Computed values

According to r2SCAN meta-GGA, a pair made of a beryllium substitutional on silicon and a phosphorus substitutional on silicon in 4H-silicon carbide (space group P6_3mc) (4H polytype, charge 0, C1 symmetry, atom: the defect's Be, with 4 C as neighbours) has an Einstein frequency along the stiffest axis (all other atoms fixed) of 616 cm⁻¹, an Einstein wavenumber along the intermediate principal axis (all other atoms fixed) of 573 cm⁻¹ and an Einstein wavenumber along the softest principal axis (all other atoms fixed) of 391 cm⁻¹.
At the RPBE at r2SCAN's lattice level, a pair made of a carbon substitutional on nitrogen and a magnesium substitutional on boron in cubic boron nitride (charge 0, C3v symmetry, atom: the defect's C, with 3 B and 1 Mg as neighbours) shows an Einstein frequency along the stiffest axis (all other atoms fixed) of 938 cm⁻¹.
At the r2SCAN meta-GGA level, a pair made of a carbon substitutional on oxygen and an oxygen monovacancy in polar orthorhombic hafnium oxide (space group Pca2_1) (charge -4, at a 3-fold site of O, C1 symmetry, atom: the defect's C, with 4 Hf as neighbours) shows an Einstein frequency along the stiffest axis (all other atoms fixed) of 805 cm⁻¹, an Einstein wavenumber along the intermediate principal axis (all other atoms fixed) of 718 cm⁻¹ and an Einstein wavenumber along the softest principal axis (all other atoms fixed) of 461 cm⁻¹.
According to r2SCAN meta-GGA, a pair made of a nitrogen substitutional on sulfur and a nitrogen substitutional on sulfur in 2H-molybdenum disulfide (space group P6_3/mmc) (2H polytype, at the measured lattice, charge 0, D3h symmetry, atom: one of the defect's two N, with 1 N and 3 Mo as neighbours) (remark: the structure may be metastable in r2SCAN) has an Einstein frequency along the stiffest axis (all other atoms fixed) of 639 cm⁻¹, an Einstein wavenumber along the intermediate principal axis (all other atoms fixed) of 636 cm⁻¹ and an Einstein wavenumber along the softest principal axis (all other atoms fixed) of 590 cm⁻¹.
At the RPBE at r2SCAN's lattice level, a pair made of an oxygen substitutional on nitrogen and an aluminum monovacancy in aluminum nitride (charge 0, Cs symmetry, atom: the defect's O, with 3 Al as neighbours) (remark: the ground state's spin is unsure) shows an Einstein frequency along the stiffest axis (all other atoms fixed) of 604 cm⁻¹.
At the r2SCAN meta-GGA level, a pair made of an aluminum substitutional on gallium and a native oxygen interstitial in monoclinic gallium oxide (charge 0, at a 6-fold site of Ga and a 3-fold site of O, C1 symmetry, atom: the defect's O, with 1 O and 1 Ga as neighbours) shows an Einstein frequency along the stiffest axis (all other atoms fixed) of 752 cm⁻¹, an Einstein wavenumber along the intermediate principal axis (all other atoms fixed) of 450 cm⁻¹ and an Einstein wavenumber along the softest principal axis (all other atoms fixed) of 238 cm⁻¹.
At the r2SCAN meta-GGA level, Zr on La's site next to interstitial H in hexagonal La2O3 (space group P-3m1) (charge 0, C1 but nearly Cs symmetry, atom: the defect's H, with 6 La and 6 O as neighbours) (remark: the structure may be metastable in r2SCAN) shows an Einstein frequency along the stiffest axis (all other atoms fixed) of 1058 cm⁻¹, an Einstein wavenumber along the intermediate principal axis (all other atoms fixed) of 907 cm⁻¹ and an Einstein wavenumber along the softest principal axis (all other atoms fixed) of 785 cm⁻¹.
At the r2SCAN meta-GGA level, C on Ge's site next to N on Ge's site in diamond-cubic Ge (space group Fd-3m) (at the measured lattice, charge -3, C1 symmetry, atom: the defect's N, with 1 C and 1 Ge as neighbours) shows an Einstein frequency along the stiffest axis (all other atoms fixed) of 1226 cm⁻¹, an Einstein wavenumber along the intermediate principal axis (all other atoms fixed) of 351 cm⁻¹ and an Einstein wavenumber along the softest principal axis (all other atoms fixed) of 238 cm⁻¹.
According to r2SCAN meta-GGA, a pair made of a carbon substitutional on oxygen and a strontium substitutional on hafnium in ordered Hf0.5Zr0.5O2 (space group Pc) (polar orthorhombic phase, Hf and Zr in alternate (001) planes, charge -1, at a 3-fold site of O, C1 symmetry, atom: the defect's C, with 1 O, 2 Hf, 1 Zr and 1 Sr as neighbours) has an Einstein frequency along the stiffest axis (all other atoms fixed) of 755 cm⁻¹, an Einstein wavenumber along the intermediate principal axis (all other atoms fixed) of 699 cm⁻¹ and an Einstein wavenumber along the softest principal axis (all other atoms fixed) of 400 cm⁻¹.
According to r2SCAN meta-GGA, interstitial C next to interstitial C in C (space group Fd-3m) (charge -1, C1 symmetry, atom: the defect's C with the shorter distance to its nearest C, with 3 C as neighbours) has an Einstein frequency along the stiffest axis (all other atoms fixed) of 1567 cm⁻¹, an Einstein wavenumber along the intermediate principal axis (all other atoms fixed) of 1372 cm⁻¹ and an Einstein wavenumber along the softest principal axis (all other atoms fixed) of 635 cm⁻¹.
At the PBEsol at r2SCAN's lattice level, a pair made of a silicon substitutional on zirconium and an oxygen monovacancy in monoclinic zirconia (charge 0, at a 3-fold site of O, C1 symmetry, atom: the defect's Si, with 3 O as neighbours) shows an Einstein frequency along the stiffest axis (all other atoms fixed) of 458 cm⁻¹.